## SiH3(NMe2) adsorbed on bare hexagonal La2O3(0001), intact molecule, surface coverage 0.83 nm^-2
ωB97M-V//r²SCAN+rVV10 results
remark: not checked against measurements
adsorption energy (negative if bound): -1.26 eV